Relaxed structures from a DFT study of monolayer SnS2 on a polar monolayer of CuBiP2S6; √3×√3 on 1×1 cells, rotated by 30°, the polar layer strained to fit

They can include metastable forms, forms that only their symmetry keeps from distorting, and reference structures, such as a clean host or a free molecule. Many lattices were held, and may come from another functional.

A free-standing sheet (1 Bi, 1 Cu, 2 P and 6 S atoms), relaxed in r2SCAN+rVV10:
10
Lattice="5.4828 -3.1655 0 5.4828 3.1655 0 0 0 18" pbc="T T F"
S 5.302 -1.23 7.284
S 1.766 -0.811 7.284
S 3.897 2.041 7.284
P 0 0 7.836
Bi 7.31 0 8.747
P 0 0 10.083
Cu 3.655 0 10.334
S 7.168 -2.169 10.711
S 9.26 0.961 10.711
S 5.503 1.208 10.711

A free-standing sheet (1 Bi, 1 Cu, 2 P and 6 S atoms), relaxed in rev-vdW-DF2:
10
Lattice="5.5142 -3.1836 0 5.5142 3.1836 0 0 0 18" pbc="T T F"
S 5.309 -1.23 7.273
S 1.794 -0.799 7.273
S 3.925 2.029 7.273
P 0 0 7.818
Bi 7.352 0 8.728
P 0 0 10.082
Cu 3.676 0 10.364
S 7.209 -2.162 10.72
S 9.296 0.957 10.72
S 5.552 1.205 10.72

A free-standing sheet (1 Bi, 1 Cu, 2 P, 12 S and 3 Sn atoms), loosely relaxed in rev-vdW-DF2:
19
Lattice="5.5142 -3.1836 0 5.5142 3.1836 0 0 0 24" pbc="T T F"
S 5.765 -1.157 6.964
S 9.148 -0.796 6.964
S 7.144 1.953 6.964
P 7.352 0 7.508
Bi 3.676 0 8.416
P 7.352 0 9.771
Cu 0 0 10.08
S 7.396 -1.978 10.411
S 5.617 0.952 10.411
S 9.044 1.027 10.411
S 3.68 -2.122 14.064
S 1.836 1.058 14.064
S 5.512 1.064 14.064
Sn 7.352 0 15.55
Sn 0 0 15.556
Sn 3.676 0 15.553
S 5.516 -1.059 17.04
S 9.188 -1.061 17.04
S 7.353 2.12 17.04

A free-standing sheet (1 Bi, 1 Cu, 2 P, 12 S and 3 Sn atoms), loosely relaxed in rev-vdW-DF2:
19
Lattice="5.5142 -3.1836 0 5.5142 3.1836 0 0 0 24" pbc="T T F"
S 5.768 -1.162 7.28
S 9.151 -0.791 7.28
S 7.138 1.953 7.28
P 7.352 0 7.821
Bi 3.676 0 8.725
P 7.352 0 10.085
Cu 0 0 10.385
S 7.394 -1.983 10.719
S 5.614 0.955 10.719
S 9.049 1.028 10.719
S 1.835 -1.055 13.753
S 5.51 -1.067 13.753
S 3.683 2.122 13.753
Sn 3.68 -2.123 15.243
Sn 1.836 1.058 15.243
Sn 5.512 1.065 15.243
S 0 0 16.737
S 3.676 0 16.729
S 7.352 0 16.72

A free-standing sheet (1 Bi, 1 Cu, 2 P, 12 S and 3 Sn atoms), loosely relaxed in rev-vdW-DF2:
19
Lattice="5.5142 -3.1836 0 5.5142 3.1836 0 0 0 24" pbc="T T F"
S 5.766 -1.159 7.297
S 9.149 -0.794 7.297
S 7.142 1.953 7.297
P 7.352 0 7.838
Bi 3.676 0 8.747
P 7.352 0 10.103
Cu 0 0 10.396
S 7.392 -1.983 10.739
S 5.615 0.956 10.739
S 9.049 1.026 10.739
S 5.504 -1.075 13.733
S 1.831 -1.045 13.733
S 3.693 2.121 13.733
Sn 0 0 15.237
Sn 3.676 0 15.224
Sn 7.352 0 15.207
S 7.358 -2.111 16.709
S 5.521 1.051 16.709
S 9.178 1.06 16.709

A free-standing sheet (1 Bi, 1 Cu, 2 P, 12 S and 3 Sn atoms), loosely relaxed in rev-vdW-DF2:
19
Lattice="5.5142 -3.1836 0 5.5142 3.1836 0 0 0 24" pbc="T T F"
S 5.77 -1.163 7.252
S 9.151 -0.789 7.252
S 7.136 1.952 7.252
P 7.352 0 7.792
Bi 3.676 0 8.694
P 7.352 0 10.056
Cu 0 0 10.434
S 7.409 -1.98 10.697
S 5.609 0.941 10.697
S 9.039 1.039 10.697
S 0 0 13.762
S 3.676 0 13.765
S 7.352 0 13.778
Sn 3.675 -2.119 15.257
Sn 1.842 1.06 15.257
Sn 5.511 1.058 15.257
S 1.836 -1.058 16.743
S 5.513 -1.064 16.743
S 3.68 2.123 16.743

A free-standing sheet (1 Bi, 1 Cu, 2 P, 12 S and 3 Sn atoms), loosely relaxed in rev-vdW-DF2:
19
Lattice="5.5142 -3.1836 0 5.5142 3.1836 0 0 0 24" pbc="T T F"
S 5.765 -1.158 6.963
S 9.149 -0.795 6.963
S 7.143 1.953 6.963
P 7.352 0 7.506
Bi 3.676 0 8.412
P 7.352 0 9.769
Cu 0 0 10.081
S 7.396 -1.978 10.409
S 5.617 0.951 10.409
S 9.044 1.027 10.409
S 3.678 -2.122 14.066
S 1.837 1.06 14.066
S 5.513 1.063 14.066
Sn 1.837 -1.06 15.555
Sn 5.514 -1.062 15.555
Sn 3.677 2.123 15.555
S 0 0 17.044
S 3.676 0 17.042
S 7.352 0 17.04

A free-standing sheet (1 Bi, 1 Cu, 2 P, 12 S and 3 Sn atoms), relaxed in r2SCAN+rVV10:
19
Lattice="5.4828 -3.1655 0 5.4828 3.1655 0 0 0 24" pbc="T T F"
S 5.731 -1.132 7.258
S 9.08 -0.802 7.258
S 7.12 1.934 7.258
P 7.31 0 7.809
Bi 3.655 0 8.703
P 7.31 0 10.058
Cu 0 0 10.435
S 7.352 -1.959 10.687
S 5.593 0.944 10.687
S 8.986 1.015 10.687
S 0 0 13.791
S 3.655 0 13.795
S 7.31 0 13.806
Sn 1.83 -1.054 15.266
Sn 5.481 -1.053 15.266
Sn 3.654 2.108 15.266
S 3.658 -2.112 16.733
S 1.825 1.053 16.733
S 5.482 1.059 16.733

A free-standing sheet (1 Bi, 1 Cu, 2 P, 12 S and 3 Sn atoms), loosely relaxed in rev-vdW-DF2:
19
Lattice="5.5142 -3.1836 0 5.5142 3.1836 0 0 0 24" pbc="T T F"
S 3.715 -1.979 6.955
S 1.943 0.956 6.955
S 5.371 1.023 6.955
Cu 7.352 0 7.311
P 3.676 0 7.592
Bi 0 0 8.949
P 3.676 0 9.856
S 2.09 -1.159 10.4
S 5.473 -0.794 10.4
S 3.465 1.953 10.4
S 5.515 -1.062 14.078
S 9.191 -1.06 14.078
S 7.351 2.122 14.078
Sn 3.676 -2.123 15.566
Sn 1.837 1.061 15.566
Sn 5.515 1.062 15.566
S 0 0 17.054
S 3.676 0 17.051
S 7.352 0 17.053

A free-standing sheet (1 Bi, 1 Cu, 2 P, 12 S and 3 Sn atoms), loosely relaxed in rev-vdW-DF2:
19
Lattice="5.5142 -3.1836 0 5.5142 3.1836 0 0 0 24" pbc="T T F"
S 3.716 -1.981 7.258
S 1.941 0.956 7.258
S 5.372 1.025 7.258
Cu 7.352 0 7.615
P 3.676 0 7.89
Bi 0 0 9.259
P 3.676 0 10.154
S 2.093 -1.171 10.695
S 5.481 -0.785 10.695
S 3.454 1.956 10.695
S 0 0 13.756
S 3.676 0 13.781
S 7.352 0 13.764
Sn 5.516 -1.064 15.256
Sn 9.191 -1.058 15.256
Sn 7.349 2.122 15.256
S 7.35 -2.122 16.741
S 5.516 1.063 16.741
S 9.191 1.059 16.741

A free-standing sheet (1 Bi, 1 Cu, 2 P, 12 S and 3 Sn atoms), loosely relaxed in rev-vdW-DF2:
19
Lattice="5.5142 -3.1836 0 5.5142 3.1836 0 0 0 24" pbc="T T F"
S 3.715 -1.98 6.961
S 1.942 0.956 6.961
S 5.371 1.023 6.961
Cu 7.352 0 7.317
P 3.676 0 7.598
Bi 0 0 8.956
P 3.676 0 9.863
S 2.09 -1.159 10.407
S 5.473 -0.794 10.407
S 3.465 1.953 10.407
S 5.516 -1.064 14.07
S 9.192 -1.058 14.07
S 7.349 2.122 14.07
Sn 0 0 15.563
Sn 3.676 0 15.556
Sn 7.352 0 15.558
S 3.674 -2.12 17.046
S 1.841 1.061 17.046
S 5.513 1.059 17.046

A free-standing sheet (1 Bi, 1 Cu, 2 P, 12 S and 3 Sn atoms), loosely relaxed in rev-vdW-DF2:
19
Lattice="5.5142 -3.1836 0 5.5142 3.1836 0 0 0 24" pbc="T T F"
S 3.716 -1.981 7.259
S 1.941 0.956 7.259
S 5.372 1.024 7.259
Cu 7.352 0 7.617
P 3.676 0 7.892
Bi 0 0 9.258
P 3.676 0 10.156
S 2.092 -1.169 10.698
S 5.48 -0.787 10.698
S 3.456 1.956 10.698
S 0 0 13.754
S 3.676 0 13.779
S 7.352 0 13.764
Sn 7.349 -2.122 15.254
Sn 5.516 1.063 15.254
Sn 9.191 1.058 15.254
S 5.515 -1.063 16.74
S 9.191 -1.059 16.74
S 7.35 2.122 16.74

A free-standing sheet (1 Bi, 1 Cu, 2 P, 12 S and 3 Sn atoms), loosely relaxed in rev-vdW-DF2:
19
Lattice="5.5142 -3.1836 0 5.5142 3.1836 0 0 0 24" pbc="T T F"
S 3.714 -1.98 7.26
S 1.943 0.957 7.26
S 5.372 1.022 7.26
Cu 7.352 0 7.62
P 3.676 0 7.895
Bi 0 0 9.254
P 3.676 0 10.161
S 2.088 -1.163 10.702
S 5.478 -0.794 10.702
S 3.463 1.957 10.702
S 7.346 -2.121 13.769
S 5.518 1.066 13.769
S 9.192 1.056 13.769
Sn 5.516 -1.063 15.257
Sn 9.191 -1.059 15.257
Sn 7.35 2.122 15.257
S 0 0 16.748
S 3.676 0 16.736
S 7.352 0 16.745

A free-standing sheet (1 Bi, 1 Cu, 2 P, 12 S and 3 Sn atoms), relaxed in r2SCAN+rVV10:
19
Lattice="5.4828 -3.1655 0 5.4828 3.1655 0 0 0 24" pbc="T T F"
S 3.676 -1.958 7.258
S 1.949 0.961 7.258
S 5.341 0.997 7.258
Cu 7.31 0 7.637
P 3.655 0 7.883
Bi 0 0 9.225
P 3.655 0 10.132
S 2.072 -1.133 10.679
S 5.428 -0.805 10.679
S 3.466 1.938 10.679
S 7.301 -2.108 13.813
S 9.141 1.046 13.813
S 5.489 1.062 13.813
Sn 0 0 15.29
Sn 3.655 0 15.271
Sn 7.31 0 15.284
S 1.834 -1.054 16.749
S 5.478 -1.05 16.749
S 3.653 2.104 16.749

A free-standing sheet (1 Bi, 1 Cu, 2 P, 12 S and 3 Sn atoms), relaxed in rev-vdW-DF2:
19
Lattice="5.5142 -3.1836 0 5.5142 3.1836 0 0 0 24" pbc="T T F"
S 5.771 -1.164 7.271
S 9.151 -0.788 7.271
S 7.135 1.952 7.271
P 7.352 0 7.813
Bi 3.676 0 8.706
P 7.352 0 10.078
Cu 0 0 10.495
S 7.413 -1.98 10.718
S 5.607 0.937 10.718
S 9.036 1.043 10.718
S 0 0 13.735
S 3.676 0 13.738
S 7.352 0 13.751
Sn 1.842 -1.06 15.231
Sn 5.512 -1.058 15.231
Sn 3.675 2.119 15.231
S 3.68 -2.124 16.717
S 1.835 1.059 16.717
S 5.514 1.065 16.717

A free-standing sheet (1 Bi, 1 Cu, 2 P, 12 S and 3 Sn atoms), relaxed in rev-vdW-DF2:
19
Lattice="5.5142 -3.1836 0 5.5142 3.1836 0 0 0 24" pbc="T T F"
S 3.714 -1.979 7.276
S 1.943 0.957 7.276
S 5.372 1.022 7.276
Cu 7.352 0 7.636
P 3.676 0 7.91
Bi 0 0 9.27
P 3.676 0 10.176
S 2.087 -1.162 10.719
S 5.477 -0.795 10.719
S 3.464 1.957 10.719
S 7.338 -2.119 13.75
S 9.194 1.048 13.75
S 5.524 1.072 13.75
Sn 3.676 0 15.225
Sn 7.352 0 15.243
Sn 0 0 15.25
S 1.847 -1.059 16.726
S 5.507 -1.054 16.726
S 3.673 2.113 16.726

A free-standing sheet (1 Bi, 1 Cu, 2 P and 6 S atoms), relaxed in optB86b-vdW:
10
Lattice="5.5041 -3.1778 0 5.5041 3.1778 0 0 0 18" pbc="T T F"
S 5.294 -1.225 7.276
S 1.796 -0.795 7.276
S 3.918 2.02 7.276
P 0 0 7.818
Bi 7.339 0 8.73
P 0 0 10.08
Cu 3.669 0 10.341
S 7.198 -2.156 10.718
S 9.276 0.956 10.718
S 5.542 1.2 10.718

A free-standing sheet (1 Bi, 1 Cu, 2 P, 12 S and 3 Sn atoms), relaxed in optB86b-vdW:
19
Lattice="5.5041 -3.1778 0 5.5041 3.1778 0 0 0 24" pbc="T T F"
S 5.759 -1.167 7.268
S 9.139 -0.784 7.268
S 7.118 1.952 7.268
P 7.339 0 7.808
Bi 3.669 0 8.702
P 7.339 0 10.071
Cu 0 0 10.46
S 7.4 -1.979 10.712
S 5.594 0.937 10.712
S 9.022 1.042 10.712
S 0 0 13.739
S 3.669 0 13.742
S 7.339 0 13.753
Sn 1.838 -1.058 15.234
Sn 5.502 -1.057 15.234
Sn 3.669 2.115 15.234
S 3.673 -2.12 16.721
S 1.832 1.057 16.721
S 5.504 1.063 16.721

A free-standing sheet (1 Bi, 1 Cu, 2 P, 12 S and 3 Sn atoms), relaxed in optB86b-vdW:
19
Lattice="5.5041 -3.1778 0 5.5041 3.1778 0 0 0 24" pbc="T T F"
S 3.707 -1.979 7.273
S 1.937 0.957 7.273
S 5.364 1.022 7.273
Cu 7.339 0 7.654
P 3.669 0 7.908
Bi 0 0 9.265
P 3.669 0 10.173
S 2.083 -1.165 10.713
S 5.472 -0.792 10.713
S 3.454 1.957 10.713
S 7.325 -2.116 13.751
S 9.178 1.046 13.751
S 5.513 1.07 13.751
Sn 3.669 0 15.227
Sn 7.339 0 15.243
Sn 0 0 15.252
S 1.844 -1.057 16.728
S 5.498 -1.052 16.728
S 3.666 2.11 16.728
